Simulation summary

We ran r2SCAN+rVV10 on NaIn$_{2}$Cl$_{3}$ (Cmmm) and found that its crystallographic density D$_{x}$ is 3.74 g/cm^3, its energy above the convex hull of competing phases is 39 meV per atom and its energy of cohesion is 3.08 eV atom⁻¹.